{"formula": "delta-CW", "case": "[1-100]–[11-20] shear strain: +2.4%", "xc": "SevenNet-0 (machine-learned potential)", "remark": "without LO-TO splitting", "top optical phonon [cm⁻¹]": 469}
{"formula": "CoNi3V8", "sg": "Pm-3m", "xc": "SevenNet-l3i5 (machine-learned potential)", "energy of formation [eV per atom]": 0.41}
{"formula": "CdGa2O6Sn", "sg": "#164", "case": "in the unit cell of CdAl2SnO6", "xc": "hybrid DFT (HSE06)", "theoretical band gap [eV]": 0.98}
{"formula": "PPbSY", "sg": "#123", "case": "-1.5% (001) biaxial strain", "xc": "r2SCAN+rVV10", "remark": "doubtful", "density of states within about 0.2 eV of the Fermi level [states/eV per atom]": 0.039}
{"formula": "CaO6PbSn2", "sg": "#121", "xc": "HSE06@PBE", "theoretical band gap [eV]": 2.86}
{"formula": "Te2W", "case": "sheet, uniaxially strained in-plane by +1.6%, normal to a shortest lattice vector", "xc": "DFT (PBEsol)", "electron affinity [eV]": 3.64}
{"formula": "SnSi3O8", "sg": "C2", "xc": "WC", "theoretical band gap [eV]": 3.56}
{"formula": "HgS2Te2Zn3", "sg": "#156", "xc": "PET-OMAD-S (machine-learned potential)", "remark": "without LO-TO splitting", "top optical phonon [cm⁻¹]": 303}
{"formula": "Hf2N4TiV", "sg": "#10", "case": "-2.4% (001) biaxial strain", "xc": "DFT (PBE)", "net moment [μB per atom]": 0.00}
{"formula": "Re2SeTe3", "sg": "#156", "xc": "DFT (PBEsol)", "net moment [μB per atom]": 0.15}
{"formula": "C4Si3Ti", "sg": "#156", "case": "-4.5% axial strain in the [11-20] direction", "xc": "GFN1-xTB (tight binding)", "volume [Å³ per atom]": 11.1}
{"formula": "HfN2Zr", "sg": "#12", "case": "C2/m-type ordering", "xc": "LAK", "remark": "doubtful: it includes the strain energy of another functional's geometry", "energy relative to the C2 order [meV/atom]": 0.159}
{"formula": "Cs4I12SnTi", "sg": "#166", "xc": "DFT (PBE)", "theoretical band gap [eV]": 0.53}
{"formula": "AlInN8Sc2Y4", "sg": "#6", "xc": "DFT (PBE)", "energy of formation [eV per atom]": -1.35}
{"formula": "TiSi2N4", "sg": "R3m", "xc": "DFT-LDA", "hole mass (harmonic mean over directions) [m_e]": 1.025}
{"formula": "3R-WS2", "sg": "R3m", "case": "+2% biaxial strain in the (10-10) plane, other dimensions held", "xc": "rev-vdW-DF2", "energy relative to the unstrained cell [meV/atom]": 6.317, "mean in-plane stress, positive in tension [GPa]": 2.812}
{"formula": "Ga4PbSi", "sg": "#160", "case": "-2% axial strain in the [0001] direction", "xc": "TPSS", "density of states within about 0.2 eV of the Fermi level [states/eV per atom]": 0.414}
{"formula": "CoTi", "sg": "#221", "case": "-4.5% biaxial (001) strain at constant perpendicular cell length", "xc": "DFT-LDA", "remark": "not the ground state; doubtful", "net moment [μB per atom]": 0.00}
{"formula": "hcp Ti", "case": "+1% biaxial (0001) strain at constant perpendicular cell length", "xc": "DFT (PBE)", "remark": "without LO-TO splitting", "top optical phonon [cm⁻¹]": 175}
{"formula": "GeSn", "sg": "#12", "case": "+4.5% biaxial (010) strain at constant perpendicular cell length", "xc": "GFN1-xTB (tight binding)", "remark": "without LO-TO splitting", "top optical phonon [cm⁻¹]": 194}
{"formula": "BaHfO6SnSr", "sg": "#129", "xc": "WC", "remark": "doubtful: it includes the strain energy of another functional's geometry", "energy relative to the F-43m order [meV/atom]": 12.12}
{"formula": "Cd3Pb5O8", "sg": "Imm2", "xc": "DFT (PBEsol)", "theoretical band gap [eV]": 1.37}
{"formula": "NiO3Sn", "sg": "#148", "xc": "PBEsol+U", "largest spin moment on one atom [μB]": 1.712}
{"formula": "Cd2SeTe", "sg": "#160", "xc": "PET-MAD-S 1.6+D3(BJ) (machine-learned potential)", "elastic constant C44 [GPa]": 12.36, "Poisson's ratio (Hill average)": 0.356, "longitudinal speed of sound in a polycrystal [km/s]": 3.309, "transverse speed of sound in a polycrystal [km/s]": 1.565, "elastic Debye temperature [K]": 166.1}
{"formula": "FeSb2Sc3Y3", "sg": "#38", "case": "+1% axial strain in the [010] direction", "xc": "vdW-DF-C09", "density of states within about 0.2 eV of the Fermi level [states/eV per atom]": 1.023, "energy relative to the unstrained cell [meV/atom]": 0.631, "uniaxial stress, positive in tension [GPa]": 0.824}
{"formula": "1T-Li2MnO2", "xc": "PBEsol+U", "largest spin moment on one atom [μB]": 4.657}
{"formula": "BrPb2Sb", "sg": "#156", "xc": "DFT (PBE)", "energy of formation [eV per atom]": -0.36}
{"formula": "SSn4Te3", "sg": "#6", "xc": "optB88-vdW", "volume [Å³ per atom]": 33.3}
{"formula": "BSb", "case": "sheet", "xc": "LDA (VWN)", "theoretical band gap [eV]": 0.31}
{"formula": "Ba4O12Re2V", "sg": "#166", "xc": "PBE+U", "volume [Å³ per atom]": 14.1}
{"formula": "Ce3Ga", "sg": "#221", "case": "P = 2 GPa", "xc": "DFT-LDA", "remark": "without LO-TO splitting", "top optical phonon [cm⁻¹]": 154}
{"formula": "GeNi4Si3", "sg": "#146", "xc": "DFT (PBEsol)", "density of states within about 0.2 eV of the Fermi level [states/eV per atom]": 0.359}